First-principles data

| Formula | Method | Remark | Result |
|---|---|---|---|
| CH2C(a) → CHC(a) + H(a) on the Rh(211) facet | harmonic transition-state theory on rev-vdW-DF2 | this method missed its lab check on barriers | log10 of the rate constant of the forward reaction in s⁻¹ at 200 °C 10.9; log10 of the rate constant of the forward reaction in s⁻¹ at 300 °C 11.2; log10 of the rate constant of the forward reaction in s⁻¹ at 400 °C 11.5; log10 k_b (s⁻¹ per site, unit coverages) at 300 °C 6.0 |
| the reaction PO* → O* + P* on Ru(10-15) | harmonic transition-state theory on rev-vdW-DF2 | this method missed its lab check on barriers | log10 of the rate constant of the forward reaction in s⁻¹ at 200 °C 7.6; log10 of the rate constant of the forward reaction in s⁻¹ at 300 °C 8.5; log10 of the rate constant of the forward reaction in s⁻¹ at 400 °C 9.2; log10 k_b (s⁻¹ per site, unit coverages) at 300 °C 0.0 |
| dissociation of adsorbed SiH3 to adsorbed SiH2 and H on Sc/Si-terminated ScSi(010) (unit cell with c < a < b) | harmonic transition-state theory on optB88-vdW//rev-vdW-DF2 | the same calculation in rev-vdW-DF2 missed its lab check on barriers | log10 of the rate constant of the forward reaction in s⁻¹ at 200 °C 9.8; log10 of the rate constant of the forward reaction in s⁻¹ at 300 °C 10.2; log10 of the rate constant of the forward reaction in s⁻¹ at 400 °C 10.5 |
| reaction C2H2* → 2 CH* on Al-terminated θ-CuAl2(001) | harmonic transition-state theory on rev-vdW-DF2 | this method missed its lab check on barriers; the surface itself rearranges | log10 of the rate constant of the forward reaction in s⁻¹ at 200 °C 0.5; log10 of the rate constant of the forward reaction in s⁻¹ at 300 °C 2.6; log10 of the rate constant of the forward reaction in s⁻¹ at 400 °C 4.2; log10 k_b (s⁻¹ per site, unit coverages) at 300 °C -4.6; log10 of the probability of reaction per surface impingement from the gas at 300 °C 0.0 |